Computed values

ordered Tl₂S₀.₅Se₀.₅ in C2/m, No. 12 was studied in rVV10, where its lowest optical phonon frequency at Γ (imaginary shown as negative) equals 15.82 1/cm.